DFT results

We ran PBEsol on BeZnTe2 (I-42d) and found that its m$_e$* is 0.34 m0.
When Zn$_4$SSe$_2$Te (I$\bar{4}$2m) is calculated with PBEsol, the m$_e$* is 0.10 m0.
When RbLaPbF$_6$ (P3) is calculated with r²SCAN, the m$_e$* is 1.90 m0.
When RbKSe (Pnma) is calculated with PBEsol, the m$_e$* is 0.26 m0.
When Rb2Sb2SSe3 (P1) is calculated with PBEsol, the m$_e$* is 0.48 m0.
We ran AM05 on TaIrGe (F$\bar{4}$3m) and found that its m$_e$* is 0.26 m0.
When Hf3S4Se2 (Cm) is calculated with optB88-vdW (remark: doubtful), the m$_e$* is 0.56 m0.
We ran r2SCAN+rVV10 on In$_2$PSb (I$\bar{4}$2d) and found that its m$_e$* is 0.03 m0.
When AsBrCd₂ (I-42d) is calculated with PBEsol+D3, the m$_e$* is 0.07 m0.
We ran PBEsol on Ga$_5$NAs$_4$ (I$\bar{4}$) and found that its m$_e$* is 0.03 m0.
When MgCdZnS$_3$ (P3m1) is calculated with rVV10, the m$_e$* is 0.17 m0.
We ran r2SCAN+rVV10 on HgGeF6 (R-3) and found that its m$_e$* is 0.54 m0.
We ran r²SCAN on Ba2SrSb2 (P-3m1) and found that its m$_e$* is 0.40 m0.
When HfSi$_2$GeO$_8$ (Cmm2) is calculated with LDA, the m$_e$* is 0.47 m0.
When Y$_2$InCu$_3$O$_6$ (C2/m) is calculated with r2SCAN+D3(BJ)-ATM, the m$_e$* is 0.75 m0.
We ran PBEsol on KLiWO4 (I-4) (remark: doubtful: two programs disagree under PBEsol) and found that its m$_e$* is 2.09 m0.